Calculated properties

Y3Cu2Ga in P-3m1, (01-13)-oriented surface by r2SCAN+rVV10 => specific surface energy 1.4 J/m^2
Na2Mn2C12O12·2H2O in P21/c by HSE06 => theoretical energy band gap 3.9 eV
hexagonal yttrium indate in P63cm by an optimally tuned hybrid (PBE-based) => tuned short-range exact-exchange mixing parameter 26.1 %, quadratic spread of the Wannier function used to tune the functional 1.19 Å²
MgBeSi2P4 in I-4 by HSE06 => E_f -0.4 eV atom⁻¹
PaVB4 in Cmmm by r2SCAN => total magnetic moment per atom 0.0 μB/atom
Nb2C in P-3m1, (0001) surface by r2SCAN+rVV10 => specific surface energy 2.9 J/m^2
L12 Pt3In, (221)-oriented surface by r2SCAN => vacuum work function 4.8 eV
Mg40Zn7SnN32 in Imm2 by r2SCANh => theoretical energy band gap 0.8 eV
CdInBr3 in Pnma by r2SCAN+rVV10 => total magnetic moment per atom 0.0 μB/atom
chromium aluminium carbide MAX phase, Vac_Al^{0} by LDA => total magnetic moment change ΔM upon vacancy formation 0.00 μB
Ba2Nd2Fe4O11 in Cmmm by r2SCAN+U => G-modulus 84 GPa, Young's modulus E 214 GPa
Hf5Al2C3 in R-3m, (10-11)-oriented surface by r2SCAN => specific surface energy 2.3 J/m^2